r2SCAN+rVV10 gives a gain peak (mostly the O-H stretch of OH bonded to Si) in the infrared difference spectrum (after less before, reacting groups only, field normal to the surface, 20 cm-1 line width) of the step O-SiMe3* + SiH2Cl2 → O-SiH2Cl* + SiMe3Cl (earlier: SiMe3(NMe2) binds at O-H and loses NMe2 as HNMe2) on low-cristobalite SiO$_{2}$(101) (single-silanol coverage: 4.9 nm⁻²) (cell area 1.6 nm²) (remark: not checked against measurements; the product may have lower forms) an infrared intensity per cell of a single line as high as the gain peak of 27 km/mol.